We ran r2SCAN+U on VSbO5 (space group Cc) (element: H) and found that its gravimetric capacity when filled with H is 106 mAh/g and its strain ε_max after filling with H is 2.3 %.